Simulation summary

Compound  Space group  Theory  Remark  ΔHf [eV per atom]
L10 IrNb  -  DFT-PBE  -  -0.54
ordered Hf0.6Zr0.4N  R-3m, rhombohedral  DFT-r2SCAN  -  -2.00
Lu2O9Si3  P63/mcm, hexagonal  revTPSS  doubtful: it includes the strain energy of another functional's geometry  -3.10
BN3ScY  Imm2, orthorhombic  MACE-MPA-0 (machine-learned potential)  -  -0.88
AsBaCaLuO6  F-43m, cubic  PW91  doubtful: it includes the strain energy of another functional's geometry  -2.67
AsCMg2Y  P4mm, tetragonal  DFT-PBEsol  doubtful: it relaxed to a cell whose proportions differ from the given one's by over 8%  -0.49
strontium magnesium tungstate (Sr2MgWO6)  P4/mcc, tetragonal  DFT-r2SCAN  -  -2.94
CaSrZrSnO6  F-43m  r2SCAN+rVV10  -  -3.02